First-principles data

Within HSE06+D3(BJ), an isolated sheet of rhombohedral Ti<sub>3</sub>VTe<sub>8</sub> in R-3m (1 layer) (remark: doubtful: the cells may be in different spin or electronic states, so their differences needn't come from the stated change) is found to have a magnetic moment of 0.16 μB per atom.

the (010) monoclinic HfVO<sub>4</sub> surface in P2<sub>1</sub>/c (7.7 Å film) was studied in r²SCAN, where its magnetic moment equals 0.17 μB per atom.

Within GGA-PBEsol, tetragonal Pt<sub>4</sub>Ni in I4/m is found to have a magnetic moment of 0.22 μB per atom.

A (010) film of CrPt5 (about 12 Å thick, with Ni for the outermost Pt) was studied in LDA, where its magnetic moment equals 0.26 μB per atom.

Within HISS, the (100) orthorhombic FeSO<sub>4</sub> surface in Pmn2<sub>1</sub> (5.9 Å film) (remark: not the ground state) is found to have a magnetic moment of 0.67 μB per atom.

cubic Ba<sub>2</sub>FeNbO<sub>6</sub> in Fm-3m was studied in GGA-PBEsol (remark: not the ground state), where its magnetic moment equals 0.49 μB per atom.

Within optB88-vdW, a (111) film of VPd3 (about 11 Å thick) is found to have a magnetic moment of 0.28 μB per atom.

Within GGA-PBEsol, a (110) film of Fe4Ge (about 9 Å thick, with Mo for the outermost Fe) is found to have a magnetic moment of 0.97 μB per atom.